Computed values

* glassy 21.2Ta2O5·78.8TeO2: r2SCAN+rVV10 (remark: a learned potential made the glass) density d 6.18 g/cm^3
* amorphous Si30Zr27Hf24Al19 oxynitride with 31% N: r2SCAN+rVV10 (remark: a learned potential made the glass) density d 5.48 g/cm^3
* amorphous Ni66Si34: r²SCAN (remark: a learned potential made the glass) density d 7.28 g/cm^3
* glassy Ge28Te62Se10: r2SCAN+rVV10 (remark: a learned potential made the glass) density d 5.26 g/cm^3